DFT results

compound, case, method, N-O distance (breaking bond) [Å], N-O Mayer bond order (breaking bond), Mo-O distance (forming bond) [Å], Mo-O Mayer bond order (forming bond)
barrier-top structure of the gas-phase oxygen transfer Mo(CH2CHCHCH2)2 + N2O → MoO(CH2CHCHCH2)2 + N2, reaction path with spin multiplicity 1, ωB97X-D3(BJ), 1.29, 1.07, 2.40, 0.51